{"compound": "Fr2YbBr4", "space_group": "I4/mmm", "method": "r2SCAN+rVV10", "electron density of states mass [m_e]": 0.33, "effective density of conduction states at 300 K [per cm³]": 4.7e+18, "distance to the next conduction band [eV]": 0.67, "hole density of states mass [m_e]": 37, "effective density of valence states at 300 K [per cm³]": 5.6e+21, "distance to the next valence band [eV]": 0.00}
{"compound": "CaCeFeN3", "space_group": "P2_1/m", "method": "r2SCAN", "electron density of states mass [m_e]": 5.7, "effective density of conduction states at 300 K [per cm³]": 3.4e+20, "distance to the next conduction band of its spin [eV]": 0.14, "hole mass [m_e]": 6.5, "hole density of states mass [m_e]": 5.8, "effective density of valence states at 300 K [per cm³]": 3.5e+20}
{"compound": "BiInCl4", "space_group": "C2/c", "method": "r2SCAN+rVV10", "electron density of states mass [m_e]": 1.2, "effective density of conduction states at 300 K [per cm³]": 3.5e+19, "distance to the next conduction band [eV]": 0.33, "hole mass [m_e]": 1.5, "hole density of states mass [m_e]": 1.7, "effective density of valence states at 300 K [per cm³]": 5.7e+19}
{"compound": "Ra2LaCu2CoO7", "space_group": "Pmmm", "method": "r2SCAN+U", "electron density of states mass [m_e]": 1.0, "effective density of conduction states at 300 K [per cm³]": 2.6e+19, "distance to the next conduction band of its spin [eV]": 0.01, "hole mass [m_e]": 0.75, "hole density of states mass [m_e]": 3.2, "effective density of valence states at 300 K [per cm³]": 1.4e+20}
{"compound": "Sr2CuF6", "space_group": "I4/mmm", "method": "r2SCAN", "electron density of states mass [m_e]": 7.3, "effective density of conduction states at 300 K [per cm³]": 5e+20, "distance to the next conduction band of its spin [eV]": 3.07, "hole mass [m_e]": 1.6, "hole density of states mass [m_e]": 3.4, "effective density of valence states at 300 K [per cm³]": 1.6e+20}
{"compound": "Rb8As2Te", "space_group": "Immm", "method": "r2SCAN+rVV10", "electron density of states mass [m_e]": 0.21, "effective density of conduction states at 300 K [per cm³]": 2.4e+18, "distance to the next conduction band [eV]": 1.05, "hole mass [m_e]": 3.5, "hole density of states mass [m_e]": 4.7, "effective density of valence states at 300 K [per cm³]": 2.5e+20}
{"compound": "Ag3NbCl2F6", "space_group": "C2/m", "method": "r2SCAN", "electron density of states mass [m_e]": 11, "effective density of conduction states at 300 K [per cm³]": 9.4e+20, "distance to the next conduction band [eV]": 0.00, "hole mass [m_e]": 1.7, "hole density of states mass [m_e]": 1.8, "effective density of valence states at 300 K [per cm³]": 6.3e+19}
{"compound": "SrMoF6", "space_group": "P312", "method": "r2SCAN+U", "electron density of states mass [m_e]": 16, "effective density of conduction states at 300 K [per cm³]": 1.5e+21, "distance to the next conduction band of its spin [eV]": 3.33, "distance to the conduction bottom of the other spin [eV]": 1.15, "hole mass [m_e]": 27, "hole density of states mass [m_e]": 19}